Calculated properties

When a Zn atom (bonded to 3 O; to 4 O without the defect; 2.95 Å from the defect) at an O vacancy holding two H (charge 0; as two H on metals; the missing O was bonded to 1 In and 3 Zn; nearest metals Zn at 1.9 Å, In at 2.0 Å, Zn at 2.1 Å, Zn at 2.9 Å and Zn at 3.1 Å) in low-density a-InGaZnO4 model with ρ = 4.75 g·cm⁻³ is calculated with r²SCAN (remark: such values missed their lab check; a learned potential made the glass), the ⁶⁷Zn quadrupole coupling constant (C_Q) is 46.2 MHz and the asymmetry ηQ of the quadrupole coupling tensor is 0.88.